crystal, system, functional, remark, lower limit of log10 of the uptake rate on TiN(100) over that on HfO2 at 250 °C, lower limit of log10 of the uptake rate on TiN(100) over that on HfO2 at 400 °C, lower limit of log10 of the uptake rate on TiN(100) over that on HfO2 at 550 °C, upper-bound log10 uptake-rate ratio TiN(100)/HfO2 at 250 °C, upper-bound log10 uptake-rate ratio TiN(100)/HfO2 at 400 °C, upper-bound log10 uptake-rate ratio TiN(100)/HfO2 at 550 °C
bare TiN(100) versus amorphous HfO2 with 6.7 OH per nm², "initial uptake of MoO2Cl2 after the inhibitor pyridine (100 Pa; a full layer wherever it stays), precursor at 10 Pa", transition-state theory on optB88-vdW//r²SCAN+rVV10 (no better than guessing on published processes), "r2SCAN+rVV10 missed its lab check on sticking probabilities; first steps on ideal surfaces, not a film's selectivity; one patch of a glass that a learned potential made; the limits are for a further step that takes 1 s or no time; this approach missed its lab check on selectivity; uptake on TiN(100) is rough", -4.6, -7.6, -9.4, -2.5, -3.0, -3.1